ZrSSe (space group P3m1), -1.2% [11-20] uniaxial strain; GFN1-xTB (tight binding) (remark: doubtful: it relaxed to a cell whose proportions differ from the given one's by over 8%); V/N: 22.9 Å3/atom
WNbO$_5$ (space group Amm2); SevenNet-l3i5 (machine-learned potential); V/N: 14.4 Å3/atom
Ru2Ni2CuAl5 (space group P2/m), -2.4% uniaxial strain along [001]; PET-OMat-S (machine-learned potential); V/N: 12.8 Å3/atom
CoCu2Al3 (space group Fmm2), at 2.5 GPa; DFT (PBE); V/N: 13.5 Å3/atom